Computed values

Ni4NdSi (space group Cmmm, no. 65) was studied in r2SCAN, where its mass per unit volume equals 8.15 g cm⁻³, its energy above the convex hull of competing phases equals -37 meV per atom and its N(EF) equals 0.64 per eV per atom. Within HSE06 with spin-orbit coupling where it matters, over all directions, Be2GeSi7O18 (space group P1) (carriers: electrons) is found to have a CBM effective mass of 0.70 m0. Tl3Sc5O12 (space group R-3) was studied in r2SCAN, where its mass per unit volume equals 6.57 g cm⁻³, its energy above the convex hull of competing phases equals 53 meV per atom and its energy of cohesion equals 5.66 eV/atom. SrSn2As2 (space group R-3m) was studied in r2SCAN, where its ΔHf equals -0.63 eV/atom.